First-principles data

[r2SCAN+rVV10, from the Fermi surface] IrGa₂ (space group Fm3̄m, no. 225): mean plasma frequency = 7.74 eV
[r2SCAN+rVV10, from the Fermi surface] Ca₂TiNbO₆ (space group P2₁/c, no. 14): mean plasma frequency = 3.21 eV
[r2SCAN, from the Fermi surface] Cu₁₅Si₄ (space group I4̄3d, no. 220): mean plasma frequency = 4.16 eV
[r2SCAN, from the Fermi surface] KTa₂RuTe₃ (space group P2₁/m, no. 11): mean plasma frequency = 1.53 eV
[r2SCAN, from the Fermi surface] KAu4Ga6 (space group I4/mmm): mean plasma frequency = 5.34 eV
[r2SCAN+rVV10, from the Fermi surface] Y15Bi4Mg5AsSe15 (space group P4/mmm): mean plasma frequency = 3.83 eV
[r2SCAN, from the Fermi surface] TaAlB4 (space group P6/mmm): mean plasma frequency = 4.91 eV
[r2SCAN, from the Fermi surface] Ba₂TiTaO₆ (space group Fm3̄m, no. 225): mean plasma frequency = 2.70 eV